Task: estimate the r2SCAN meta-GGA result for Mg₂RuIrSn₄ (Amm2).
Answer: interband imaginary permittivity ε″ at 0.5 eV 60, interband imaginary permittivity ε″ at 0.75 eV 33, interband imaginary permittivity ε″ at 1 eV 17, interband imaginary permittivity ε″ at 1.25 eV 13, interband imaginary permittivity ε″ at 1.5 eV 14 and interband imaginary permittivity ε″ at 2 eV 19

Q: What does r2SCAN meta-GGA give for LaNi₂SnAs (P4/nmm)?
A: The interband imaginary permittivity ε″ at 0.5 eV is 41, the interband imaginary permittivity ε″ at 0.75 eV is 38, the interband imaginary permittivity ε″ at 1 eV is 32, the interband imaginary permittivity ε″ at 1.25 eV is 22, the interband imaginary permittivity ε″ at 1.5 eV is 18 and the interband imaginary permittivity ε″ at 2 eV is 15.

Task: estimate the r2SCAN meta-GGA result for ZrRhIrSn (I4̄m2).
Answer: interband imaginary permittivity ε″ at 0.5 eV 43, interband imaginary permittivity ε″ at 0.75 eV 24, interband imaginary permittivity ε″ at 1 eV 24, interband imaginary permittivity ε″ at 1.25 eV 27, interband imaginary permittivity ε″ at 1.5 eV 25 and interband imaginary permittivity ε″ at 2 eV 21

Task: estimate the r2SCAN meta-GGA result for La2Rh3 (Cmce).
Answer: interband imaginary permittivity ε″ at 3 eV 20 and interband imaginary permittivity ε″ at 5 eV 8.4